DFT results

Formula; Symmetry; System; Method; Remark; Result
K2CdThS4 (potassium cadmium thorium sulfide); P2/m; -; hybrid DFT (HSE06); -; "calculated minimum direct energy gap 3.11 eV; calculated band gap with SOC 2.92 eV"
skutterudite CoAs3; -; -; DFT (r2SCAN); -; "modulus of rigidity (G) 97 GPa; E 231 GPa"
RbNbO2; P63/mmc; -; hybrid DFT (HSE06); -; "calculated minimum direct energy gap 2.18 eV; calculated band gap with SOC 1.46 eV"
Li4MgO3 (lithium magnesium oxide); Imm2; (0 1 0) facet; DFT (r2SCAN); on (010), next to Li and O; energy of dissociatively adsorbed H2 with adjacent fragments, using the r²SCAN functional -0.37 eV
TiZr2Hf2C3N2; P-6m2; -; DFT (r2SCAN); -; ΔHf -1.34 eV per atom
ordered BeSe0.5S0.5; Pmn2_1; -; HSE06 with spin-orbit coupling where it matters, at 300 K; -; HSE06 hole DOS mass 0.64 m_0
CrHf11Mg12B47C; Cm; -; DFT (r2SCAN); -; atomic volume 9.7 Å³ per atom
LaIrSi (lanthanum iridium silicide); P2_13; nonmagnetic calculation; DFT (r2SCAN); -; "crystallographic density Dx 9.05 g cm⁻³; E_coh per atom 6.34 eV per atom; electronic DOS g(EF) 0.30 per eV per atom"